DFT results

* ZnGeAs2 (R3m): r²SCAN resistivity times mean free path along worst axis 122 ×10⁻¹⁶ Ω m²
* V6SnGe (Pm-3): r²SCAN field gradient Vzz (V) -0.64 ×10²¹ V/m², field gradient's asymmetry (V) 0.20, quadrupole coupling size (V) 0.805 MHz, highest NQR line (V) 0.172 MHz, field gradient Vzz (Sn) -0.38 ×10²¹ V/m², field gradient's asymmetry (Sn) 0.51